Simulation summary

Crystal  Case  Theory  Remark  Result
bare (110) face of tungsten  reaction Si(nBu)(OH)3 → Si(nBu)(OH)2* + OH* (Si(nBu)(OH)3 = butyltrihydroxysilane), surface cell area 1.13 nm²  RPBE//r2SCAN+rVV10  r2SCAN+rVV10 missed its lab check on barriers; the adsorbed molecule has a nearly broken bond  activation barrier from the adsorbed state 0.19 eV
bare Pt(111)  reaction Ru(tmm)(CO)3 → Ru(tmm)(CO)2* + CO* (Ru(tmm)(CO)3 = tricarbonyl(trimethylenemethane)ruthenium), 1.07 nm² cell  r2SCAN+rVV10  this method missed its lab check on barriers; its electronic state is in doubt; the adsorbed molecule has a nearly broken bond  activation barrier from the adsorbed state 0.27 eV
amorphous TiO2 with 4.1 OH per nm², carrying the product of O-H* + Ru(PhEt)(Et-chd) → O-Ru(PhEt)(Et-chd·H)*  reaction Ru(PhEt)(Et-chd·H)* + H2 → RuH(PhEt)(Et-chd·H)* + H* (with that H on an atom that held the fragment), 1.46 nm² cell  r2SCAN+rVV10  not checked against measurements; a lower path may exist; one patch of a glass that a learned potential made; the precursor's own reaction is doubtful  activation barrier from the adsorbed state 1.15 eV; energy of the transition state with respect to the separated reactants 1.06 eV
hydroxylated MgO(111) with a bridging OH surface density of 13.1 per nm²  reaction O-H* + MgCp2 → O-Mg(C5H5)* + CpH (first ligand exchange), 0.91 nm² supercell  HSE06-D3(BJ)//r2SCAN+rVV10  r2SCAN+rVV10 missed its lab check on barriers; a higher saddle may lie on the way; crowded by its periodic images  activation energy from the adsorbed state 0.99 eV; ETS − E(separated reactants) -0.97 eV; activation energy of the reverse reaction starting from the adsorbed products 0.55 eV; overall reaction barrier, maximum energy rise from any state to a subsequent state, including product desorption 0.99 eV